DFT results

chalcopyrite AgInS2, (110) slab, 6.3 Å slab | DFT (r2SCAN) | electron affinity (EA): 4.2 eV
monoclinic ordered SnSe0.75S1.25 (Cm), 2D sheet, 1L | PBE+D3(BJ) (remark: doubtful) | electron affinity (EA): 5.3 eV
karrooite (MgTi2O5) (Cmcm), (001) surface, 15.2 Å film | DFT-PBE | electron affinity (EA): 3.9 eV
trigonal In2NAs (P3m1), (11-20) slab, 3.9 Å slab | revPBE | electron affinity (EA): 3.2 eV